First-principles data

Zr2S (P6_3/mmc), Mo substitutional on Zr (Mo(Zr)), substitution level 1/16
functional: OFR2
remark: doubtful: it includes the strain energy of another functional's geometry
substitution energy: 2.17 eV

C15 NbCr2, Hf substitutional on Cr (Hf(Cr)), 6.25% Hf doping
functional: r²SCAN+SOC
density of states within about 0.4 eV of the Fermi level: 0.894 states/eV per atom

RhCu4Al5 (P4/m), (110) surface, 13.9 Å film
functional: MACE-MPA-0 (machine-learned potential)
surface energy: 1.39 J/m2

Co3NiAs3S5 (R3), neutral missing As atom (v(As)), cell size N_atoms = 24
functional: r2SCAN
mean outward shift of the defect site's first shell of neighbours: -0.015 Å
largest shift of a host atom: 0.185 Å

In6Al7 (R-3m), neutral Al vacancy (12-fold site), 26-atom cell
functional: PBEsol
density of states within about 0.4 eV of the Fermi level: 0.411 states/eV per atom

Heusler HfNi2Al (Fm-3m), (110) surface, 4.3 Å film
functional: WC
remark: doubtful: it includes the strain energy of another functional's geometry
surface energy: 2.16 J/m2

Zr3Sb4 (I4/mmm)
functional: PET-MAD-S 1.6 (machine-learned potential)
bulk modulus: 66 GPa

magnesium nitride(11-20) slab (R-3c), d_slab = 8.1 Å
functional: r²SCAN+D3(BJ)
electron affinity: 2.16 eV

ordered In0.875Ga0.125Se0.75S0.25 (Pm), P substitutional on S (P(S)) (site 2 of 2), substitution level 1/4
functional: r²SCAN+D4+SOC
remark: doubtful: it includes the strain energy of another functional's geometry
substitution energy: 2.13 eV

ScTiNi(001) slab (Pnma), d_slab = 7.3 Å
functional: HSE06
remark: doubtful: it includes the strain energy of another functional's geometry
surface energy: 1.97 J/m2

ScRhGe (Pnma)
functional: PBEsol
formation energy: -1.04 eV/atom

Sc8ZrN6 (R-3)
functional: HSE06
density of states within about 0.4 eV of the Fermi level: 0.264 states/eV per atom

Al7P4Sb3 (R3), Bi substitutional on Sb (Bi(Sb)), substitution level 1/12
functional: optPBE-vdW
theoretical widest gap near the Fermi level: 1.352 eV
theoretical gap between filled and empty levels: 1.352 eV

FeCoPt4Ni6 (Immm)
functional: PBEsol+DMFT
theoretical band gap: 0.00 eV

KNa2Sb (Fm-3m), (110) surface, 13.6 Å film
functional: HSE06
electron affinity: 2.53 eV
experiment: KNa2Sb (Fm-3m): electron affinity = 1 eV

ZrTiMoIr (F-43m), neutral H in an interstitial position (H(i)), 32-atom cell, chemical potentials of the pure elements
functional: HSE06
remark: doubtful: it includes the strain energy of another functional's geometry
formation energy: -0.31 eV

Mn2Fe4Ni (Imm2)
functional: PBEsol
remark: doubtful: it relaxed to a cell whose proportions differ from the given one's by over 8%
volume: 10.4 Å³/atom

Y3Sc2, (001) film, about 8 Å thick ({11-21} on the underlying hexagonal axes)
functional: r2SCAN
density of states within about 0.2 eV of the Fermi level: 1.802 states/eV per atom

VFe2Pd2Pt4 (Cm)
functional: PBEsol
remark: doubtful
volume: 13.9 Å³/atom

K3MoO3F3 (R3), Cl substitutional on O (Cl(O)), substitution level 1/12
functional: GAM
theoretical widest gap near the Fermi level: 2.856 eV
theoretical gap between filled and empty levels: 0.941 eV

ScZrRuFe (F-43m)
functional: PBEsol+SOC
density of states within about 0.2 eV of the Fermi level: 0.786 states/eV per atom

Mn2IrGa (P4/mmm)
functional: BEEF-vdW
remark: not the ground state; doubtful: the average over energy may be far from the value at the Fermi level itself, and can even change the other way
density of states within about 0.4 eV of the Fermi level: 0.843 states/eV per atom
spin polarisation near the Fermi level: 2.30 %

Y8Ti(100) slab (I4/mmm), d_slab = 10.4 Å
functional: r²SCAN+D3(BJ)-ATM+SOC
theoretical band gap: 0.00 eV

LaAu7Zn5 (C2), neutral O interstitial, 26-atom cell
functional: N12
density of states within about 0.4 eV of the Fermi level: 0.330 states/eV per atom